Simulation summary

crystal, space group, case, functional, migration energy [eV]
diamond cubic Si, Fd-3m, "S migration by the interstitial mechanism, path: the lowest for long-range travel, charge 0", HSE06, 1.53